Simulation summary

Q: What does DFT (r2SCAN) give for a (102) slab of Al<sub>2</sub>Pd<sub>2</sub>Ce in P4/nmm?
A: The surface energy is 1.42 J m⁻².

Q: What does DFT (r2SCAN) give for the (100) surface of Sc2GeTe4 in C2/m (remark: may be polar)?
A: The surface energy is 0.51 J m⁻².